DFT results

When LiZr2Rh3 (space group P-3m1) is calculated with phonons alone in r2SCAN, at 300 K, the electron λ_mfp (300 K, r2SCAN, any SOC correction applied) is 17.7 nm and the resistivity due to phonon scattering at room temperature, calculated with the r2SCAN functional and any correction for spin-orbit interaction is 10.41 micro-ohm cm.

When alpha-boron trioxide (space group P3121) is calculated with HSE06, the theoretical minimum vertical gap between the valence and conduction bands is 8.71 eV.

We ran r2SCAN+rVV10 on the (010) Ga3PSe3 surface (space group Pmn21) and found that its surface energy per unit area is 0.6 J m⁻².

When Tl2SiSe3 (space group P-1) is calculated with r²SCAN, the cell volume per atom is 30 Å^3/atom.

When WSbAsO6 (space group Amm2) is calculated with Meep, on r2SCAN with the gap of HSE06, the wire-grid polarization extinction ratio (PER) at 248 nm is 10.0 dB and the optical transmittance of the wire grid at a wavelength of 248 nm is 69 %.

When BaZnIn (space group Pnma) is calculated with r2SCAN, with independent particles, the thin-film extinction coefficient (k) at λ = 193 nm is 1.52 and the optical constant n of the film at a wavelength of 193 nm is 0.61.

We ran PBEsol, for the best-conducting or the mean polarisation on TiNi6Ga (space group P4/mmm) (wavelength: 555, thickness: 200) (remark: above a zero of ε1 at 0.36 eV that is too damped to count) and found that its lowest plasmon energy for the electric field along the most conductive direction or averaged over directions is 13.23 eV.

When BaZn2O3 (space group Immm) is calculated with HSE06, the theoretical minimum vertical gap between the valence and conduction bands is 3.69 eV and the theoretical band gap in the presence of spin-orbit coupling is 3.13 eV.